We ran DFT-PBEsol on a (11-20) film of TiMoC (about 8 Å thick, with Hf for the outermost Ti) and found that its work function is 3.36 eV.

We ran DFT-PBEsol on neodymium cobalt antimonide (NdCoSb₂) (space group P4/nmm, tetragonal) (remark: doubtful: the cells may be in different spin or electronic states, so their differences needn't come from the stated change) and found that its spin polarisation near the Fermi level is 70.82 %.

When ordered Ga₀.₅Al₀.₅Sb(100) surface (space group Pca2₁, orthorhombic) (15.0 Å thin film) is calculated with rev-vdW-DF2, the ionization potential is 4.65 eV.

We ran DFT-HSE06 on potassium iron chloride (KFeCl₄) (space group P2₁/c, monoclinic) and found that its formation energy is -1.53 eV/atom.

When Zr substituting for Ti in TiV2N (space group P4/nmm) (1 in 8) is calculated with DFT-HSE06, the substitution energy is 0.40 eV.

We ran DFT-HSE06 on TaNbO4 (space group I41) and found that its computed widest gap near the Fermi level is 2.060 eV and its computed gap between filled and empty levels is 1.262 eV.

When the (111) surface of Ni2Si (space group Fm-3m) (12.1 Å film) is calculated with vdW-DF3-opt1, the work function is 4.78 eV. Measurements on Ni2Si (Pnma) find a work function of 4.9 eV.

When a neutral missing tellurium atom (v_Te) in niobium telluride (Nb₅Te) (space group Cmmm, orthorhombic) (24-atom supercell, Nb-rich conditions) is calculated with DFT-r2SCAN, the formation energy is 2.88 eV.

When HfTiSe4 (space group P2/m) is calculated with LAK (remark: doubtful: it includes the strain energy of another functional's geometry), the energy of mixing from HfSe2 and TiSe2 in the P-3m1 structure is 12.27 meV/atom.

When ordered In₀.₇₅Al₀.₂₅As(11-20) surface (space group P3m1, trigonal) (6.3 Å thin film) is calculated with r2SCAN+rVV10, the surface energy is 0.69 J/m2.

We ran DFT-r2SCAN on a rubidium-on-cesium substitution (Rb_Cs) in Cs₂TaBr₂I₄ (space group C2/m, monoclinic) (1/8 substitution) and found that its density of states within about 0.4 eV of the Fermi level is 0.710 states/eV per atom.

When the (100) surface plane of Rh₂ZnIn₂ intermetallic (space group P4/mbm, tetragonal) (13.0 Å thin film) is calculated with r2SCAN+SOC, the work function is 4.28 eV.

We ran DFT-HSE06 on the (10-10) surface plane of cadmium tin sulfide (CdSnS₂) (space group P6₃mc, hexagonal) (14.1 Å thin film) and found that its mean distance to the nearest neighbour is 2.572 Å, its distance between the film's outermost nuclei is 14.97 Å and its shortest distance between two atoms is 2.429 Å.

We ran DFT-r2SCAN on CuZnCdInS4 (space group I-4) and found that its volume is 21.7 Å³/atom.

When the (11-20) surface of AuIn2Sn2Sb (space group R-3m) (10.8 Å film) is calculated with DFT-r2SCAN, the surface energy is 0.29 J/m2.

We ran MACE-MPA-0 (machine-learned potential) on ordered Hf₀.₅Ti₀.₅SiO₄(001) surface (space group Immm, orthorhombic) (9.6 Å thin film) and found that its surface energy is 1.08 J/m2.

We ran DFT-r2SCAN on zirconium cobalt silicide (ZrCoSi) (space group P2₁/m, monoclinic) (remark: doubtful: the average over energy may be far from the value at the Fermi level itself, and can even change the other way) and found that its density of states within about 0.4 eV of the Fermi level is 0.645 states/eV per atom.

We ran DFT-PBEsol on Mg3Y3Au2Cu (space group P-62m) and found that its bulk modulus is 74 GPa.

We ran DFT-r2SCAN on the (100) surface plane of FeCo₄ intermetallic (space group I4/m, tetragonal) (9.4 Å thin film) and found that its density of states within about 0.2 eV of the Fermi level is 0.792 states/eV per atom, its spin polarisation near the Fermi level is -68.01 % and its largest spin moment on one atom is 3.149 μB.

We ran AM05 on a lithium-on-palladium substitution (Li_Pd) in Pd₂Cu₃ intermetallic (space group C2/m, monoclinic) (1/12 substitution) (remark: doubtful: it includes the strain energy of another functional's geometry) and found that its substitution energy is -0.16 eV.

When La₃As₂S(11-20) surface (space group P-3m1, trigonal) (12.8 Å thin film) is calculated with DFT-PBEsol (remark: doubtful), the density of states within about 0.2 eV of the Fermi level is 0.428 states/eV per atom.

We ran B3LYP on Si₄AsN₃O₂ (space group P1, triclinic) and found that its computed band gap is 4.87 eV.

We ran mBEEF on a nanosheet of AgBrCl (space group Cm, monoclinic) (1 ML) (remark: doubtful: it includes the strain energy of another functional's geometry) and found that its formation energy is -0.39 eV/atom.

We ran DFT-PBEsol on a neutral Ag-on-La antisite in SrLaAgSe3 (space group C2/m) (36-atom cell) and found that its computed widest gap near the Fermi level is 0.766 eV and its computed gap between filled and empty levels is 0.000 eV.